First-principles data

With r2SCAN+D3(BJ), we obtain for a sheet of Mo3S5Te (Cm) (1 layer) an enthalpy of formation of -0.84 eV per atom.
Calculations on ordered TaMo0.5W0.5SiC3 (Cm) with HSE yield an enthalpy of formation of 0.22 eV per atom.
Calculations on a nanosheet of InGa2TeSe2 (Cm) (1L) with MACE-MPA-0+D3(BJ) (machine-learned potential) yield an enthalpy of formation of -0.40 eV per atom.
Calculations on AuAg2 (Immm) with r²SCAN yield an enthalpy of formation of -0.07 eV per atom.
Calculations on KScSeTe (R3m) with r²SCAN yield an enthalpy of formation of -1.67 eV per atom.
Calculations on ScZr2NbC4 (Imma) with HSE yield an enthalpy of formation of -0.84 eV per atom.
Calculations on ordered Cu2Zn0.5Hg0.5GeSSe3 (Cm) with WC (remark: doubtful: it includes the strain energy of another functional's geometry) yield an enthalpy of formation of -0.26 eV per atom.
With MACE-MPA-0+D3(BJ) (machine-learned potential), we obtain for Ga4SnSb2Te (Fmm2) an enthalpy of formation of -0.10 eV per atom.
Calculations on InGa2As2Sb (Cm) with PET-OMat-S (machine-learned potential) yield an enthalpy of formation of -0.23 eV per atom.
With HSE, we obtain for HfPtSi (Pnma) an enthalpy of formation of -1.26 eV per atom.
With revTPSS, we obtain for Cs2SrSn2Se4 (C2/m) (remark: doubtful: it includes the strain energy of another functional's geometry) an enthalpy of formation of -1.17 eV per atom.
Calculations on ordered Mg1.5Zn1.5BN3 (I4mm) with LDA (remark: doubtful: it includes the strain energy of another functional's geometry) yield an enthalpy of formation of -0.64 eV per atom.
With TM, we obtain for KBiTe2 (R-3m) (remark: doubtful: it includes the strain energy of another functional's geometry) an enthalpy of formation of -0.65 eV per atom.
Calculations on a nanosheet of SnTiNb2S8 (Cm) (1L) with HSE06+D3(BJ) (remark: doubtful: it includes the strain energy of another functional's geometry) yield an enthalpy of formation of -0.97 eV per atom.
With rVV10, we obtain for LaBrI2 (Cmcm) an enthalpy of formation of -2.07 eV per atom.
With PET-OMat-S (machine-learned potential), we obtain for Ru4Rh3Co5 (P3m1) an enthalpy of formation of 0.09 eV per atom.